At the B2GP-PLYP-D3(BJ)//ωB97X-D3(BJ) level, the gas-phase dissociative electron attachment e⁻ + CuCp(SMe2) → Cu(SMe2) + Cp⁻ (remark: not checked against measurements) shows a thermochemical threshold Eth(0 K) of 1.73 eV. At the r2SCAN-D4//ωB97X-D3(BJ) level, the gas-phase dissociative ionization e⁻ + CoCl2(PMe3) → CoCl(PMe3)⁺ + Cl + 2 e⁻ (remark: not checked against measurements) shows a thermochemical threshold Eth(0 K) of 10.71 eV. According to r2SCAN-D4//ωB97X-D3(BJ), the gas-phase ion-pair formation e⁻ + BCl(OMe) → B(OMe)⁺ + Cl⁻ + e⁻ (remark: not checked against measurements) has a thermochemical threshold Eth(0 K) of 8.64 eV. According to r2SCAN-D4//ωB97X-D3(BJ), the gas-phase ion-pair formation e⁻ + AlBr3(OMe2) → AlBr3⁻ + Me2O⁺ + e⁻ (remark: not checked against measurements) has a thermochemical threshold Eth(0 K) of 9.12 eV. According to PBE0-D3(BJ)//ωB97X-D3(BJ), the gas-phase ion-pair formation e⁻ + SiF3(SMe) → SiF3⁻ + SMe⁺ + e⁻ (remark: not checked against measurements) has a thermochemical threshold Eth(0 K) of 10.70 eV. At the CCSD(T)//ωB97X-D3(BJ) level, the gas-phase dissociative ionization e⁻ + TiCl3(OH) → TiCl2(OH)⁺ + Cl + 2 e⁻ (remark: not checked against measurements; some of this molecule's thresholds have a large triples correction) shows a thermochemical threshold Eth(0 K) of 12.43 eV. According to r2SCAN-D4//ωB97X-D3(BJ), the gas-phase reaction e + LiH → H⁺ + Li + 2e (remark: not checked against measurements) has a thermochemical threshold Eth(0 K) of 15.89 eV. At the PBE0-D3(BJ)//ωB97X-D3(BJ) level, the gas-phase ion-pair formation e⁻ + AlMeBr2 → AlBr2⁻ + CH3⁺ + e⁻ (remark: not checked against measurements) shows a thermochemical threshold Eth(0 K) of 10.97 eV. According to CCSD(T)//ωB97X-D3(BJ), dissociative electron attachment to gas-phase GeF3Br yielding F⁻ and GeF2Br (remark: not checked against measurements) has a thermochemical threshold Eth(0 K) of 1.97 eV. At the ωB97M-V//ωB97X-D3(BJ) level, the gas-phase EI fragmentation pathway Ta(NH2)2 + e⁻ → [Ta(NH2)]⁺ + NH2 + 2e⁻ (remark: not checked against measurements; a ground state's spin is unsure) shows a thermochemical threshold Eth(0 K) of 11.39 eV. According to PBE0-D3(BJ)//ωB97X-D3(BJ), the gas-phase dissociative electron attachment e⁻ + Co(CO)2(NO)(CNMe) → Co(CO)2(NO) + CNMe⁻ (as loosely held pieces) (CNMe: methyl isocyanide) (remark: not checked against measurements) has a thermochemical threshold Eth(0 K) of 1.92 eV. At the PBE0-D3(BJ)//ωB97X-D3(BJ) level, the gas-phase dissociative ionization e⁻ + MoF(OH) → Mo(OH) + F⁺ + 2 e⁻ (remark: not checked against measurements) shows a thermochemical threshold Eth(0 K) of 22.70 eV. According to PBE0-D3(BJ)//ωB97X-D3(BJ), the gas-phase reaction e + CF3SO3H → CF3SO2⁺ + OH + 2e (dissociative ionization, cation as a weakly bound fragment complex) (parent molecule: trifluoromethanesulfonic acid) (remark: not checked against measurements) has a thermochemical threshold Eth(0 K) of 13.22 eV. At the B2GP-PLYP-D3(BJ)//ωB97X-D3(BJ) level, the gas-phase dissociative ionization e⁻ + MoCl(PMe3)2 → MoCl(PMe3) + PMe3⁺ + 2 e⁻ (remark: not checked against measurements) shows a thermochemical threshold Eth(0 K) of 8.87 eV. At the r2SCAN-D4//ωB97X-D3(BJ) level, the gas-phase dissociative electron attachment e⁻ + SiCl(NHMe) → SiCl⁻ + NHMe (remark: not checked against measurements) shows a thermochemical threshold Eth(0 K) of 2.70 eV. At the ωB97M-V//ωB97X-D3(BJ) level, the gas-phase ion-pair dissociation e⁻ + ZrCl2(OH)2 → ZrCl(OH)2⁺ + Cl⁻ + e⁻ (remark: not checked against measurements) shows a thermochemical threshold Eth(0 K) of 8.34 eV. According to CCSD(T)//ωB97X-D3(BJ), the gas-phase ion-pair formation e⁻ + W(CO)2(N2) → W(CO)2⁻ + N2⁺ + e⁻ (remark: not checked against measurements; some of this molecule's thresholds have a large triples correction) has a thermochemical threshold Eth(0 K) of 15.08 eV. According to ωB97M-V//ωB97X-D3(BJ), the gas-phase dissociative electron attachment e⁻ + ZrCl3(OPh) → ZrCl3⁻ + OPh (remark: not checked against measurements; a ground state's spin is unsure) has a thermochemical threshold Eth(0 K) of 2.76 eV. At the r2SCAN-D4//ωB97X-D3(BJ) level, the gas-phase dissociative electron attachment e⁻ + AsCl2(NHMe) → AsCl2⁻ + NHMe (remark: not checked against measurements; a ground state's spin is unsure) shows a thermochemical threshold Eth(0 K) of 0.96 eV. At the r2SCAN-D4//ωB97X-D3(BJ) level, the gas-phase dissociative ionization e⁻ + SiF3(OPh) → SiF3 + OPh⁺ + 2 e⁻ (remark: not checked against measurements) shows a thermochemical threshold Eth(0 K) of 13.03 eV. According to CCSD(T)//ωB97X-D3(BJ), the gas-phase dissociative ionization e⁻ + GaMe(AsH3) → GaMe + AsH3⁺ + 2 e⁻ (remark: not checked against measurements) has a thermochemical threshold Eth(0 K) of 9.76 eV. According to ωB97M-V//ωB97X-D3(BJ), the gas-phase dissociative electron attachment e⁻ + ZrCl4(OMe2) → ZrCl3(OMe2) + Cl⁻ (remark: not checked against measurements) has a thermochemical threshold Eth(0 K) of 1.09 eV. At the PBE0-D3(BJ)//ωB97X-D3(BJ) level, the gas-phase dissociative electron attachment e⁻ + Sn(tBu)(NMe2)2 → Sn(tBu)(NMe2)⁻ + NMe2 (remark: not checked against measurements) shows a thermochemical threshold Eth(0 K) of 0.50 eV. At the PBE0-D3(BJ)//ωB97X-D3(BJ) level, the gas-phase ion-pair formation e⁻ + AsH2(SH) → AsH(SH)⁺ + H⁻ + e⁻ (remark: not checked against measurements) shows a thermochemical threshold Eth(0 K) of 10.30 eV. At the PBE0-D3(BJ)//ωB97X-D3(BJ) level, the gas-phase dissociative electron attachment e⁻ + GaMe2(tBu) → GaMe2⁻ + tBu (remark: not checked against measurements) shows a thermochemical threshold Eth(0 K) of 1.66 eV. At the r2SCAN-D4//ωB97X-D3(BJ) level, the gas-phase dissociative ionization e⁻ + GeMe(OH)2 → Ge(OH)2 + CH3⁺ + 2 e⁻ (remark: not checked against measurements) shows a thermochemical threshold Eth(0 K) of 11.13 eV. At the CCSD(T)//ωB97X-D3(BJ) level, the gas-phase dissociative ionization e⁻ + LaMe → La⁺ + CH3 + 2 e⁻ (remark: not checked against measurements; an atom's spin-orbit lowering may be too small) shows a thermochemical threshold Eth(0 K) of 8.33 eV. At the PBE0-D3(BJ)//ωB97X-D3(BJ) level, the gas-phase ion-pair formation e⁻ + Fe(CO)3(NMe3) → Fe(CO)3⁻ + NMe3⁺ + e⁻ (remark: not checked against measurements; a ground state's spin is unsure) shows a thermochemical threshold Eth(0 K) of 7.35 eV. According to ωB97M-V//ωB97X-D3(BJ), the gas-phase dissociative electron attachment e⁻ + SnH2(NMe2)2 → SnH(NMe2)2⁻ + H (remark: not checked against measurements) has a thermochemical threshold Eth(0 K) of 0.92 eV. According to r2SCAN-D4//ωB97X-D3(BJ), the gas-phase dissociative ionization e⁻ + Si(OMe)3(OtBu) → Si(OMe)3⁺ + OtBu + 2 e⁻ (remark: not checked against measurements) has a thermochemical threshold Eth(0 K) of 11.29 eV. According to r2SCAN-D4//ωB97X-D3(BJ), the gas-phase ion-pair formation e⁻ + InH2(NH2) → InH(NH2)⁺ + H⁻ + e⁻ (remark: not checked against measurements; a structure keeps a stray imaginary mode) has a thermochemical threshold Eth(0 K) of 8.99 eV. At the CCSD(T)//ωB97X-D3(BJ) level, the dissociative attachment of a free electron to GaCl(NH2)2 (gas phase, products Ga(NH2)2⁻ and Cl) (remark: not checked against measurements) shows a thermochemical threshold Eth(0 K) of 3.10 eV.